Computed values

Crystal, Space group, Case, Theory, Vacancy formation energy for the most electronegative species with RPA correction [eV]
rhombohedral aluminum carbide, -, neutral vacant carbon site (Va_C), r2SCAN+rVV10 with the RPA's correction, 3.41
Hf6C5, C2/m, neutral C vacancy, r2SCAN with the RPA's correction, 2.34